Calculated properties

Task: estimate the HSE06 result for a neutral Si vacancy defect in ScCu6Si2 (space group P4/mmm, tetragonal) (36 atoms per supercell).
Answer: near-Fermi-level density of states (DOS, window half-width ≈ 0.4 eV) 0.289 states/eV per atom

Task: estimate the PBEsol+SOC result for a (100)-oriented surface of KGdTe4 (space group P4/nbm, tetragonal) (6.7-Å-thick slab).
Answer: γ_surf 0.43 J m-2